Q: What does DFT-r2SCAN give for CaRuAl₄Si₂ (P4/mmm, tetragonal)?
A: The resistivity times mean free path along worst axis is 21.7 ×10⁻¹⁶ Ω m².

Q: What does DFT-r2SCAN give for CrMn₂GeN (P4̄m2, tetragonal)?
A: The largest spin moment within a sphere is 3.24 μB.